| formula | space group | theory | result |
|---|---|---|---|
| B9 C2 N9 | P-6m2 | HSE06 | calculated Eg^dir 0.11 eV |
| P9 Sb1 | P21/m | HSE06 | calculated Eg^dir 1.82 eV; calculated energy gap including spin-orbit interaction 1.63 eV |